compound, symmetry, case, functional, remark, result
Li-Zr-Pd-Al compound LiZrPdAl, F-43m, -, PET-OMat-S (machine-learned potential), -, cell volume per atom 16 Å^3/atom
Ga2S2Te, R-3m, "-3% biaxial strain in the (0001) plane, other dimensions held", rev-vdW-DF2, -, density of states within about 0.2 eV of the Fermi energy 0.264 states/eV per atom; energy relative to the unstrained structure 22.17 meV/atom; mean in-plane stress (negative in compression) -5.416 GPa
CuClI, P-1, +1.5% axial strain along [100] at fixed cross-section, PBEsol+D3(BJ), -, density of states within about 0.2 eV of the Fermi energy 0.593 states/eV per atom
TiNbBi, P4/nmm, -, HISS, -, lowest zone-center optical phonon frequency (negative if imaginary) 80.23 cm^-1
Ga2Al2NAs3, P-4m2, "(001) biaxial strain, ε = +1.5%", GAM, -, strong optical absorption onset E_onset at 10 μm⁻¹ 1.619 eV; 589 nm reflectivity 30.88 %; n(589 nm) 3.319; Im(ñ) at 589 nm 0.744; n(193 nm) 1.377; Im(ñ) at 193 nm 2.592
Fe-Ni compound FeNi5, P4/mmm, -, SevenNet-l3i5 (machine-learned potential), -, cell volume per atom 11 Å^3/atom
Ti3PtS4Te4, P2/m, -, v2-sregTM, -, calculated VBM–CBM gap 0.0 eV
ruthenium iridium oxide (RuIrO4), Cmmm, "ε_[010] = +1%, uniaxial", optB88-vdW, -, cell volume per atom 11 Å^3/atom
cesium rubidium gold antimonide (CsRb2Au3Sb2), R-3m, -, DFT (PBEsol), doubtful, average electronic part of the relative permittivity 9.200; direction-averaged n(0) 3.033
LaV2Si2C, P4/mmm, sheared by +2.4% between the [100] and [001] axes, PET-MAD-S 1.6 (machine-learned potential), -, energy relative to the unstrained structure 2.654 meV/atom; shear stress τ 2.317 GPa
strontium calcium titanium oxide (SrCa3Ti4O12), Amm2, -, DFT (PBEsol), -, cell volume per atom 11 Å^3/atom
Sc6FeAg2, Amm2, "+1.6% biaxial strain in the (010) plane, other dimensions held", DFT (PBEsol), -, mean distance to the closest neighbouring atom 2.737 angstrom; shortest center-to-vertex distance in the Fe coordination polyhedron 2.540 angstrom; first-shell Fe bond distance (max.) 2.829 angstrom
Ga3B3P2Sb4, Cm, -, revM11, -, calculated VBM–CBM gap 4.8 eV
LiLa2O3H, Immm, -, HSE06 hybrid DFT, -, calculated direct band gap 3.991 eV
C6H14N4O4S2, P-1, under 0.5 GPa, DFT-LDA, -, calculated VBM–CBM gap 2.3 eV
vanadium iron carbide (V2FeC2), Cmc21, -, DFT (PBEsol), -, net magnetic moment μ 0.2 μ_B/atom
Co-Pd compound CoPd3, Cmmm, -, PET-OMat-S (machine-learned potential), -, cell volume per atom 14 Å^3/atom
C13H16Ru, P212121, under 2 GPa, HISS, -, calculated VBM–CBM gap 4.5 eV
Cu2Te2Se, C2/m, -, r2SCAN meta-GGA, -, ⟨d⟩ from the Cu site to its 6 NNs 2.655 angstrom
SrGe2Se3, Immm, -, PET-OMAD-S (machine-learned potential), -, cell volume per atom 25 Å^3/atom
C5H3I2N, Fmm2, -, rVV10, -, G_VRH 5.00 GPa; Hill-averaged Young's modulus 13.42 GPa; isotropic Poisson ratio (VRH) 0.341
Ta-Pt compound Ta6Pt7, R-3m, -, r2SCAN meta-GGA, -, density of states within about 0.4 eV of the Fermi energy 0.747 states/eV per atom; G_VRH 79.20 GPa; Hill-averaged Young's modulus 215.9 GPa; elastic stiffness c11 467.8 GPa; elastic stiffness c12 192.0 GPa; elastic stiffness c13 146.1 GPa
Rh-Ir-Al compound Rh3IrAl4, P4/mmm, -, PBEsol+DMFT, -, maximum long-time d-shell magnetic moment in the paramagnetic phase 0.049 μ_B; maximum instantaneous local moment of a d shell 1.120 μ_B; quasiparticle mass enhancement 1.064
GeSb4S7, P-3m1, -, r2SCAN+rVV10, -, electron effective mass 0.23 m_0